Calculated properties

formula; symmetry; case; theory; remark; total spin population on the Ga atoms [electrons]; total spin population on the Li atoms [electrons]; total spin population on the N atoms [electrons]; total spin population on the P atoms [electrons]
wurtzite GaN; P6₃mc, no. 186; complex formed by Li replacing Ga and P replacing N, q = +1, S = 1/2, approximately C1 symmetry; PBEsol on HSE06 geometries; this charge is never the stable one; 0.14; 0.02; 0.45; 0.39